When rhombohedral AlTi$_2$C (No. 166) ((11$\bar{2}$0)-plane biaxial strain: -1.5%) is calculated with PBEsol+DMFT, the largest lasting magnetic moment of any d shell in the paramagnetic regime is 0.033 Bohr magnetons, the largest unscreened (instantaneous) d-shell local moment is 1.551 Bohr magnetons and the quasiparticle mass enhancement is 1.096.
When rhombohedral AlRu$_2$Hf (No. 166) is calculated with PBEsol+DMFT, the largest lasting magnetic moment of any d shell in the paramagnetic regime is 0.101 Bohr magnetons, the largest unscreened (instantaneous) d-shell local moment is 1.428 Bohr magnetons and the quasiparticle mass enhancement is 1.108.
We ran PBEsol+DMFT on tetragonal GaTi$_2$Sb$_3$ (No. 115) and found that its largest lasting magnetic moment of any d shell in the paramagnetic regime is 0.149 Bohr magnetons, its largest unscreened (instantaneous) d-shell local moment is 1.657 Bohr magnetons and its quasiparticle mass enhancement is 1.141.
When VW4 (R-3m) is calculated with PBEsol+DMFT, the largest lasting magnetic moment of any d shell in the paramagnetic regime is 0.068 Bohr magnetons, the largest unscreened (instantaneous) d-shell local moment is 1.788 Bohr magnetons and the quasiparticle mass enhancement is 1.066.
We ran PBEsol+DMFT on trigonal Nb$_3$Hf$_2$N$_4$ (No. 164) and found that its largest lasting magnetic moment of any d shell in the paramagnetic regime is 0.108 Bohr magnetons, its largest unscreened (instantaneous) d-shell local moment is 1.688 Bohr magnetons and its quasiparticle mass enhancement is 1.102.
When triclinic ordered Ta$_{0.8}$Nb$_{0.2}$ (No. 2) is calculated with PBEsol+DMFT, the largest lasting magnetic moment of any d shell in the paramagnetic regime is 0.128 Bohr magnetons, the largest unscreened (instantaneous) d-shell local moment is 1.728 Bohr magnetons and the quasiparticle mass enhancement is 1.023.
We ran PBEsol+DMFT on TiSi2C3 (P63mc) and found that its largest lasting magnetic moment of any d shell in the paramagnetic regime is 0.055 Bohr magnetons and its largest unscreened (instantaneous) d-shell local moment is 1.464 Bohr magnetons.
We ran PBEsol+DMFT on spinel Ni$_2$GeO$_4$ (pressure: 16 GPa) and found that its largest lasting magnetic moment of any d shell in the paramagnetic regime is 1.856 Bohr magnetons and its largest unscreened (instantaneous) d-shell local moment is 1.894 Bohr magnetons.
When orthorhombic MoNb$_3$ (No. 63) is calculated with PBEsol+DMFT, the largest lasting magnetic moment of any d shell in the paramagnetic regime is 0.128 Bohr magnetons, the largest unscreened (instantaneous) d-shell local moment is 1.763 Bohr magnetons and the quasiparticle mass enhancement is 1.107.
We ran PBEsol+DMFT on quaternary Heusler GaCoFeCr and found that its largest lasting magnetic moment of any d shell in the paramagnetic regime is 1.801 Bohr magnetons, its largest unscreened (instantaneous) d-shell local moment is 2.593 Bohr magnetons and its quasiparticle mass enhancement is 2.829.
When tetragonal AlCo$_2$Hf (No. 139) is calculated with PBEsol+DMFT, the largest lasting magnetic moment of any d shell in the paramagnetic regime is 0.377 Bohr magnetons, the largest unscreened (instantaneous) d-shell local moment is 1.423 Bohr magnetons and the quasiparticle mass enhancement is 1.732.
When monoclinic Al$_2$NiS$_4$ (No. 12) (lattice fixed to that of NiGa$_2$S$_4$) is calculated with PBEsol+DMFT, the largest lasting magnetic moment of any d shell in the paramagnetic regime is 1.795 Bohr magnetons and the largest unscreened (instantaneous) d-shell local moment is 1.861 Bohr magnetons.
When rhombohedral PbNiF$_6$ (No. 148) is calculated with PBEsol+DMFT, the largest lasting magnetic moment of any d shell in the paramagnetic regime is 1.886 Bohr magnetons and the largest unscreened (instantaneous) d-shell local moment is 1.918 Bohr magnetons.
When cubic ZnCo$_2$Nb (No. 225) ((001)-plane biaxial strain: -1.2%) is calculated with PBEsol+DMFT, the largest lasting magnetic moment of any d shell in the paramagnetic regime is 0.367 Bohr magnetons, the largest unscreened (instantaneous) d-shell local moment is 1.730 Bohr magnetons and the quasiparticle mass enhancement is 1.640.
We ran PBEsol+DMFT on monoclinic Al$_7$Ti (No. 10) and found that its largest lasting magnetic moment of any d shell in the paramagnetic regime is 0.204 Bohr magnetons, its largest unscreened (instantaneous) d-shell local moment is 1.685 Bohr magnetons and its quasiparticle mass enhancement is 1.094.
When rhombohedral NiB$_4$ (No. 166) ((0001)-plane biaxial strain: -2%) is calculated with PBEsol+DMFT, the largest lasting magnetic moment of any d shell in the paramagnetic regime is 0.000 Bohr magnetons, the largest unscreened (instantaneous) d-shell local moment is 1.046 Bohr magnetons and the quasiparticle mass enhancement is 1.061.
We ran PBEsol+DMFT on tetragonal Ni$_2$ZrSi$_2$ (No. 139) ((001)-plane biaxial strain: +1.2%) and found that its largest lasting magnetic moment of any d shell in the paramagnetic regime is 0.057 Bohr magnetons, its largest unscreened (instantaneous) d-shell local moment is 0.965 Bohr magnetons and its quasiparticle mass enhancement is 1.138.
We ran PBEsol+DMFT on monoclinic NbHf$_2$C$_3$ (No. 12) and found that its largest lasting magnetic moment of any d shell in the paramagnetic regime is 0.074 Bohr magnetons, its largest unscreened (instantaneous) d-shell local moment is 1.648 Bohr magnetons and its quasiparticle mass enhancement is 1.034.
When D022 Ni$_3$Ta (No. 139) is calculated with PBEsol+DMFT, the largest lasting magnetic moment of any d shell in the paramagnetic regime is 0.031 Bohr magnetons, the largest unscreened (instantaneous) d-shell local moment is 1.034 Bohr magnetons and the quasiparticle mass enhancement is 1.188.
We ran PBEsol+DMFT on orthorhombic Au$_2$PtTi (No. 63) and found that its largest lasting magnetic moment of any d shell in the paramagnetic regime is 0.338 Bohr magnetons, its largest unscreened (instantaneous) d-shell local moment is 1.629 Bohr magnetons and its quasiparticle mass enhancement is 1.256.
We ran PBEsol+DMFT on tetragonal Al$_3$Pd$_2$Co (No. 123) and found that its largest lasting magnetic moment of any d shell in the paramagnetic regime is 0.315 Bohr magnetons, its largest unscreened (instantaneous) d-shell local moment is 1.351 Bohr magnetons and its quasiparticle mass enhancement is 1.458.
We ran PBEsol+DMFT on Nb (Im-3m) and found that its largest lasting magnetic moment of any d shell in the paramagnetic regime is 0.147 Bohr magnetons, its largest unscreened (instantaneous) d-shell local moment is 1.747 Bohr magnetons and its quasiparticle mass enhancement is 1.121.
We ran PBEsol+DMFT on orthorhombic ZrHfCo$_4$Ge$_4$ (No. 65) and found that its largest lasting magnetic moment of any d shell in the paramagnetic regime is 0.186 Bohr magnetons, its largest unscreened (instantaneous) d-shell local moment is 1.389 Bohr magnetons and its quasiparticle mass enhancement is 1.319.
We ran PBEsol+DMFT on orthorhombic CoFeB (No. 46) and found that its largest lasting magnetic moment of any d shell in the paramagnetic regime is 1.326 Bohr magnetons, its largest unscreened (instantaneous) d-shell local moment is 2.107 Bohr magnetons and its quasiparticle mass enhancement is 2.398.
When tetragonal In$_6$TiHfSc$_4$ (No. 139) is calculated with PBEsol+DMFT, the largest lasting magnetic moment of any d shell in the paramagnetic regime is 0.496 Bohr magnetons, the largest unscreened (instantaneous) d-shell local moment is 1.683 Bohr magnetons and the quasiparticle mass enhancement is 1.082.
We ran PBEsol+DMFT on orthorhombic Rh$_3$AsP (No. 24) ((100)-plane biaxial strain: +0.8%) and found that its largest lasting magnetic moment of any d shell in the paramagnetic regime is 0.082 Bohr magnetons, its largest unscreened (instantaneous) d-shell local moment is 1.183 Bohr magnetons and its quasiparticle mass enhancement is 1.107.
When hexagonal Laves phase MoBe$_2$ is calculated with PBEsol+DMFT, the largest lasting magnetic moment of any d shell in the paramagnetic regime is 0.017 Bohr magnetons, the largest unscreened (instantaneous) d-shell local moment is 1.713 Bohr magnetons and the quasiparticle mass enhancement is 1.064.
When B20 CoSi (No. 198) is calculated with PBEsol+DMFT, the largest lasting magnetic moment of any d shell in the paramagnetic regime is 0.056 Bohr magnetons, the largest unscreened (instantaneous) d-shell local moment is 1.315 Bohr magnetons and the quasiparticle mass enhancement is 1.273.
When cubic ordered Hf$_{0.25}$Ti$_{0.75}$C (No. 221) is calculated with PBEsol+DMFT, the largest lasting magnetic moment of any d shell in the paramagnetic regime is 0.000 Bohr magnetons, the largest unscreened (instantaneous) d-shell local moment is 1.481 Bohr magnetons and the quasiparticle mass enhancement is 1.033.
We ran PBEsol+DMFT on RuNiMgGa (F-43m) (on the lattice of RuNiZnGa) and found that its largest lasting magnetic moment of any d shell in the paramagnetic regime is 0.074 Bohr magnetons, its largest unscreened (instantaneous) d-shell local moment is 1.347 Bohr magnetons and its quasiparticle mass enhancement is 1.231.
We ran PBEsol+DMFT on V5Fe3 (Cmmm) (remark: doubtful: the result may owe much to the strain of another method's geometry) and found that its largest lasting magnetic moment of any d shell in the paramagnetic regime is 0.571 Bohr magnetons, its largest unscreened (instantaneous) d-shell local moment is 1.909 Bohr magnetons and its quasiparticle mass enhancement is 1.609.
When rhombohedral CrPbF$_6$ (No. 148) is calculated with PBEsol+DMFT, the largest lasting magnetic moment of any d shell in the paramagnetic regime is 1.977 Bohr magnetons and the largest unscreened (instantaneous) d-shell local moment is 2.221 Bohr magnetons.